Calculated properties

compound; symmetry; system; method; remark; result; lab value
MoTa3; P4/mmm, #123; -; EAM (force field); -; V/N 17.3 Å³ per atom; -
Nb6AsP5; Imm2, #44; -; DFT (PBEsol); -; density of states within about 0.4 eV of the Fermi energy 0.264 states/eV per atom; -
(010) silica surface; Cc, #9; film 4.4 angstroms in thickness; HSE06@PBE; -; CBM depth below vacuum 2.34 eV; SiO2 (amorphous): electron affinity 0.9 eV (298 K)
zinc-blende gallium arsenide; F-43m, #216; Te-on-As substitution (Te(As)), substituted fraction x = 1/16; DFT (PBE); doubtful; substitution energy E_sub 0.85 eV; -
cobalt(II) oxide; -; film with its surfaces parallel to the (001) planes, ≈12-Å-thick layer; DFT (PBEsol); not the ground state; "density of states within about 0.2 eV of the Fermi energy 1.449 states/eV per atom; electron spin polarization in an energy window around E_F -88.67 %; largest on-site spin moment 2.494 μB"; -
(001) eta-Sn4Au surface; Ccce, #68; film 12.9 angstroms in thickness; DFT (PBEsol); -; "mean NN distance 2.777 Å; slab thickness between the outermost nuclei 11.52 Å; shortest interatomic distance d_min 2.697 Å"; -
CsCuO; Cmcm; -; DFT (PBEsol); -; heat of formation -0.99 eV atom⁻¹; -
ordered Si0.75Ge0.25O2; P3, #143; -; DFT (PBEsol); -; heat of formation -2.45 eV atom⁻¹; -
4Hb-tantalum diselenide; P63/mmc, #194; 2D sheet, 2 monolayers; PBE+D3(BJ); -; "mean NN distance 2.596 Å; separation of the outermost nuclei along the surface normal 9.491 Å; average spacing between neighboring layers 6.139 Å"; -
Nb2Ta2AsP3; C2, #5; -; vdW-DF-cx; -; density of states within about 0.4 eV of the Fermi energy 0.219 states/eV per atom; -
ReWSe4; Cm, #8; 2D sheet, 1-layer-thick film; PBE+D3(BJ); -; heat of formation -0.23 eV atom⁻¹; -
MoWS2Te2; Cm, #8; -; r²SCAN+D3(BJ); -; heat of formation -0.59 eV atom⁻¹; -
TiWO5; Pmn21; -; DFT (r2SCAN); -; density of states within about 0.4 eV of the Fermi energy 0.001 states/eV per atom; -
silver aluminum telluride; R-3m, #166; Bi-on-Te substitution (Bi(Te)), substituted fraction x = 1/14; DFT (LDA); -; substitution energy E_sub 1.15 eV; -
(110) tetragonal silver indium selenide surface; -; film 10.9 angstroms in thickness; LAK; -; ionisation energy 5.91 eV; -
(010) MnP-type zirconium monotelluride surface; -; film 7.6 angstroms in thickness; DFT (PBE); -; surface energy 0.87 J m-2; -